formula  space group  system  functional  remark  ΔE_ads(CH3) at the HSE06-D4 level [eV]  hydrogen adsorption energy minus CH3 adsorption energy from HSE06 with the D4 dispersion correction [eV]
Zn4CuNi3  I4/mmm  (101) slab  the study of adsorption in HSE06+D4 (starting from r²SCAN's structures)  on one of two sides that nearly tie  0.49  -1.23